We ran r2SCAN on AuSn4Sb5 (space group Fmmm) and found that its DOS within ~0.4 eV of E$_{F}$ is 0.501 states/eV per atom.
When La$_{2}$Cu$_{4}$AlSn$_{3}$ (space group C222) is calculated with optB88-vdW, the DOS within ~0.4 eV of E$_{F}$ is 0.406 states/eV per atom.
We ran r²SCAN+rVV10 on a neutral nickel-on-silver antisite in Ni$_{3}$AgAl$_{4}$ (space group P4/mmm) (32 atoms/cell) and found that its DOS within ~0.4 eV of E$_{F}$ is 0.378 states/eV per atom.
We ran SOGGA on ruthenium substituting for cobalt in BaCoGa$_{6}$ (space group P4/mmm) (sublattice concentration 1/4) and found that its DOS within ~0.4 eV of E$_{F}$ is 0.508 states/eV per atom.
When CeNi$_{9}$Si$_{2}$ (space group I4$_{1}$/amd) is calculated with PBEsol, the DOS within ~0.4 eV of E$_{F}$ is 1.171 states/eV per atom.
We ran r2SCAN on MoPdRh$_{7}$ (space group Imm2) and found that its DOS within ~0.4 eV of E$_{F}$ is 0.952 states/eV per atom and its alloy formation enthalpy from the I4/mmm parent compounds MoPd$_{8}$ and MoRh$_{8}$ is 14.71 meV/atom.
We ran rev-vdW-DF2 on Sc$_{6}$Ge$_{2}$PTe$_{3}$ (space group C2/m) and found that its DOS within ~0.4 eV of E$_{F}$ is 0.308 states/eV per atom.
We ran MS-PBEl on a neutral As-on-In antisite (next to 6 As) in In3As2Sb (space group P-3m1) (24-atom cell) and found that its DOS within ~0.4 eV of E$_{F}$ is 0.436 states/eV per atom.
When Co substituting for Ir in Sc2Ir (space group Fd-3m) (1 in 8) is calculated with HSE06, the DOS within ~0.4 eV of E$_{F}$ is 0.659 states/eV per atom.
When indium substituting for magnesium in MgTi$_{3}$C (space group Pm-3m) (sublattice concentration 1/8) is calculated with SG4, the DOS within ~0.4 eV of E$_{F}$ is 0.645 states/eV per atom.
We ran WC on Zr$_{7}$TaAu$_{2}$C$_{4}$As$_{2}$ (space group Cm) (pair in the close arrangement) and found that its DOS within ~0.4 eV of E$_{F}$ is 0.522 states/eV per atom.
We ran r²SCAN+SOC on a neutral technetium monovacancy in Cs$_{2}$TcBr$_{4}$I$_{2}$ (space group I4/mmm) (36 atoms/cell) (remark: doubtful: a missing or small moment may come from starting with too little spin, or none) and found that its DOS within ~0.4 eV of E$_{F}$ is 0.766 states/eV per atom.
When PtTeSe2S2 (space group P1) is calculated with rVV10, the DOS within ~0.4 eV of E$_{F}$ is 0.313 states/eV per atom, the G$_{VRH}$ is 15.91 GPa, the E$_{Hill}$ is 41.42 GPa, the alloy formation enthalpy from the C2/m parent compounds PtTeSe$_{4}$ and PtTeS$_{4}$ is 2.160 meV/atom and the ν (Hill average) is 0.301.
We ran optB88-vdW on a neutral sulfur monovacancy (site 4 of 4) in TaMoS$_{4}$ (space group P1) (36 atoms/cell) and found that its DOS within ~0.4 eV of E$_{F}$ is 0.394 states/eV per atom.
We ran OFR2 on tellurium substituting for calcium in CaCuO$_{2}$ (space group P4/mmm) (sublattice concentration 1/8) and found that its DOS within ~0.4 eV of E$_{F}$ is 0.161 states/eV per atom.
When tantalum substituting for rhodium in B2 RhIn (Ta doping level: 3.12%) is calculated with OFR2, the DOS within ~0.4 eV of E$_{F}$ is 0.472 states/eV per atom.
We ran PBEsol on the neutral selenium self-interstitial in Cr$_{2}$GaSe$_{4}$ (space group Fd-3m) (28 atoms/cell) and found that its DOS within ~0.4 eV of E$_{F}$ is 0.328 states/eV per atom, its spin polarization near the Fermi level is 7.44 %, its net spin magnetic moment per cell is 24.23 μ_B and its maximum local spin moment is 3.005 μ_B.
We ran HSE06 on Ta$_{2}$VMoC$_{2}$ (space group P3m1) and found that its DOS within ~0.4 eV of E$_{F}$ is 0.334 states/eV per atom.
We ran HSEsol on titanium substituting for vanadium in VTa$_{4}$NbC$_{6}$ (space group P3m1) (sublattice concentration 1/4) and found that its DOS within ~0.4 eV of E$_{F}$ is 0.255 states/eV per atom.
We ran SOGGA on neutral boron at an interstitial site in Mg$_{4}$Pt$_{5}$Cu (space group P4/mmm) (40 atoms/cell) and found that its DOS within ~0.4 eV of E$_{F}$ is 0.235 states/eV per atom.
We ran r2SCAN on tungsten substituting for cobalt in delafossite PdCoO$_{2}$ (space group R-3m) (W doping level: 14.3%) and found that its DOS within ~0.4 eV of E$_{F}$ is 0.421 states/eV per atom.
When a neutral gallium-on-tellurium antisite (next to 6 Ga) in In$_{2}$Ga$_{2}$STe$_{3}$ (space group R3m) (32 atoms/cell) is calculated with HSE06, the DOS within ~0.4 eV of E$_{F}$ is 0.306 states/eV per atom.
We ran PBEsol on magnesium substituting for tin in Ti$_{4}$C$_{2}$GeSn (space group P-6m2) (sublattice concentration 1/4) and found that its DOS within ~0.4 eV of E$_{F}$ is 0.413 states/eV per atom.
We ran SOGGA on ScTi$_{3}$Co$_{6}$Ni$_{2}$ (space group R3m) and found that its DOS within ~0.4 eV of E$_{F}$ is 1.289 states/eV per atom, its spin polarization near the Fermi level is -26.67 % and its maximum local spin moment is 1.042 μ_B.
We ran r²SCAN-L on Sc4Ir2In (space group C2/m) and found that its DOS within ~0.4 eV of E$_{F}$ is 0.576 states/eV per atom.
When La$_{3}$Zn$_{2}$Ga (space group P4/mmm) is calculated with HISS, the DOS within ~0.4 eV of E$_{F}$ is 0.747 states/eV per atom.
When a neutral N interstitial in Hf2TaNbC4 (space group I4/mmm) (32-atom cell) is calculated with HSE06, the DOS within ~0.4 eV of E$_{F}$ is 0.224 states/eV per atom.
When hafnium substituting for zirconium in Mg$_{2}$ScZrAu$_{2}$Ag$_{2}$ (space group P-4m2) (sublattice concentration 1/4) is calculated with AM05, the DOS within ~0.4 eV of E$_{F}$ is 0.549 states/eV per atom.
When germanium substituting for carbon in discandium carbide (Sc$_{2}$C) (space group P-3m1) (Ge doping level: 11.1%) is calculated with r²SCAN+D3(BJ), the DOS within ~0.4 eV of E$_{F}$ is 0.753 states/eV per atom.
We ran optB88-vdW on TaHf$_{2}$S$_{4}$Te$_{2}$ (space group Cm) and found that its DOS within ~0.4 eV of E$_{F}$ is 0.547 states/eV per atom.
When a neutral platinum monovacancy (next to 12 Pt) in Pt$_{7}$Sn (space group Fm-3m) (32 atoms/cell) is calculated with PBEsol, the DOS within ~0.4 eV of E$_{F}$ is 1.019 states/eV per atom.
We ran r2SCAN on a neutral arsenic monovacancy in HfZrSbAs (space group P-6m2) (32 atoms/cell) and found that its DOS within ~0.4 eV of E$_{F}$ is 0.470 states/eV per atom.